[HSE06] Zr2Sn in Pnma, (100) surface, 5.9 Å film: calculated bandgap = 0.00 eV
[PBEsol] Sc6Zr2O in C2/m, (100) surface, 5.8 Å film: calculated bandgap = 0.00 eV
[HSE06] tetragonal Co2CuAl3 (101) surface in #123, 13.4 Å film: calculated bandgap = 0.00 eV
[HSE12s] rhombohedral PtCu6 in #148: calculated bandgap = 0.00 eV
[r²SCAN] orthorhombic Ba3CaMg (001) surface in #63, 12.5 Å film: calculated bandgap = 0.00 eV
[TPSSh] monoclinic Zr3SSe5 in #8: calculated bandgap = 0.95 eV
[HSE06] monoclinic RuZn3Cd3 in #12: calculated bandgap = 0.00 eV
[HISS] tetragonal TiS (110) surface in #109, 11.3 Å film: calculated bandgap = 0.68 eV